Calculated properties

Q: What does r²SCAN give for Sr on Hf's site in monoclinic HfO2 [P21/c] (net spin 2 μB at charge +2 and 1 μB at charge +1, in a metastable form at charge +1) (remark: one charge would lose its carrier to a band; such values missed their lab check)?
A: The effective phonon frequency ħΩ for charge state +2 in the +2/+1 configuration coordinate diagram is 26 meV, the E_rel (q = +1, from the q = +2 geometry) is 1.01 eV, the Huang–Rhys factor in charge state +1, starting from the geometry of charge state +2 is 26, the effective phonon frequency ħΩ for charge state +1 in the +2/+1 configuration coordinate diagram is 32 meV and the spectral width of the emission at T = 0 K (e⁻ capture, initial q = +2) is 0.43 eV.